beta-silicon nitride, nitrogen–silicon divacancy (VN–VSi), charge 0, spin 1/2, on the N site with 3 Si at a mean 1.73 Å, about Cs symmetry, nucleus: N with 2 Si at 1.62 to 1.63 Å, 3.06 Å from the atom with the most spin, mean of 2 alike
functional: HSE06 hybrid DFT
net p spin on the atom (in its PAW sphere): 0.038 electrons

o-hafnium oxide [Pca21], interstitial O (O_i), charge +1, spin 1/2, about C1 symmetry, nucleus: O with 3 Hf at 2.06 to 2.16 Å, 3.38 Å from the atom with the most spin
functional: HSE06 hybrid DFT
remark: this charge is never the stable one; the electron may be partly the host's own
net p spin on the atom (in its PAW sphere): 0.019 electrons

alpha-quartz silica, substitutional Be on the Si site (BeSi), charge -1, spin 1/2, about C1 symmetry, nucleus: Be with 4 O at 1.55 to 1.65 Å, part of the defect, 1.65 Å from the atom with the most spin
functional: HSE06 hybrid DFT
net p spin on the atom (in its PAW sphere): -0.008 electrons